First-principles data

Q: What does r2SCAN meta-GGA give for rhombohedral Hf₄N₃ in #166?
A: The elongation of the equilibrium crystal shape is 1.06, the flatness of the Wulff construction is 1, the surface area fraction of the dominant form on the equilibrium crystal shape is 95 %, the ⟨γ⟩_Wulff is 1.813 J/m^2, the E_f of a 5 nm nanoparticle is -1.472 eV/atom and the Wadell sphericity of the Wulff polyhedron is 0.82.